Compound & Symmetry & System & Method & Lattice constant a [Å] & Lattice constant c [Å] & Mean distance from the doped site to its 12 nearest neighbours [Å] & Change in volume per atom [%] \\
\hline
trigonal CoAg intermetallic & P-3m1 & Au$_{\mathrm{Ag}}$ center, substituted fraction x = 1/18 & DFT-PBEsol & 2.692 & 8.751 & 2.764 & 0.163 \\